Simulation summary

Calculations on Ru2Pt (R32) with r2SCAN yield a cell volume per atom of 14.1 Å3/atom.